First-principles data

With r2SCAN, we obtain for the (001) facet of Fe8Al2Si (iron aluminum silicide) (space group C2/m) (10.6-Å-thick slab) (remark: doubtful) a work function of 4.06 eV.

Calculations on the (111) facet of body-centered cubic Na (9.6-Å-thick slab) with WC yield a work function of 2.55 eV. When Na (bcc, Im-3m) is measured, the work function is 2.75 eV.

Calculations on the (100) surface of LaRhPdP2 (space group P4/nmm) (6.3 Å film) with LDA yield a work function of 4.26 eV.

Calculations on the (110) facet of intermetallic MoMnFeAl (space group F-43m) (4.1-Å-thick slab) with rev-vdW-DF2 yield a work function of 4.96 eV.

Calculations on a thin (001)-oriented layer of intermetallic IrRh2 (thickness ≈ 11 Å, Pt substituted for the outermost Ir) with LDA yield a work function of 5.53 eV.

With r2SCAN, we obtain for the (101) surface of CoNi2Ga3 (space group P4/mmm) (10.7 Å film) a work function of 4.32 eV.

Calculations on the (010) facet of intermetallic Ag2CuAl2 (space group Imm2) (3.8-Å-thick slab) with PBEsol yield a work function of 4.15 eV.

Calculations on a thin (001)-oriented layer of intermetallic CrAl12 (thickness ≈ 8 Å, Zn substituted for the outermost Al) with PBEsol yield a work function of 4.24 eV.

With rev-vdW-DF2, we obtain for the (100) facet of intermetallic TiCu3 (space group Pmmn) (8.5-Å-thick slab) a work function of 4.75 eV.

With optPBE-vdW, we obtain for the (110) facet of intermetallic NbPd3Zn2 (space group P4/mmm) (4.0-Å-thick slab) a work function of 4.62 eV.

With BEEF-vdW, we obtain for the (010) facet of intermetallic Sr8RhAu2 (space group C2/m) (9.6-Å-thick slab) a work function of 2.59 eV.

With r2SCAN+D3(BJ), we obtain for the (001) surface of CaGa2Sn (space group Pnma) (11.3 Å film) a work function of 4.20 eV.

Calculations on the (110) facet of intermetallic AuInSn (space group F-43m) (11.7-Å-thick slab) with LDA yield a work function of 4.42 eV.

With MVS, we obtain for the (100) facet of intermetallic CaPtAuAl2 (space group P4/nmm) (8.6-Å-thick slab) a work function of 3.87 eV.

Calculations on a thin (110)-oriented layer of intermetallic ScZrPtPd (thickness ≈ 9 Å, Ag substituted for the outermost Pd) with PBEsol yield a work function of 3.78 eV.

With HSE06, we obtain for the (100) facet of intermetallic ZrPd2Zn2 (space group P4/mbm) (11.0-Å-thick slab) a work function of 4.37 eV.